First-principles data

When Cl at the S position in marcasite iron disulphide [Pnnm, #58] (substituted fraction x = 1/16) is calculated with GGA-PBE, the net spin moment of the cell is 1.002 μB and the largest spin moment on one atom is 0.227 μB.